* MgNi2Pd9Te2 (P4/mmm): r2SCAN meta-GGA E_form -0.27 eV/atom
* CuCo₂Ge₃ (Pnma): r2SCAN meta-GGA E_form 0.00 eV/atom
* Cu₂TaSrAs₃ (Pnma): r2SCAN+rVV10 E_form -0.60 eV/atom
* AuHfTiO5 (Cmm2): r2SCAN+U E_form -2.69 eV/atom
* FeLiSiO₄ (C222₁): r2SCAN meta-GGA E_form -2.37 eV/atom
* Cu5InTe4 (P1): r2SCAN+rVV10 E_form -0.10 eV/atom
* Mg₂AlCr₃O₁₂C₂ (R3): r2SCAN meta-GGA E_form -2.31 eV/atom
* Bi₂O₃ (P3₁), no spin: r2SCAN meta-GGA E_form -1.20 eV/atom [experiment: Bi2O3 (monoclinic, P21/c): formation enthalpy = -574 kJ/mol (298 K)]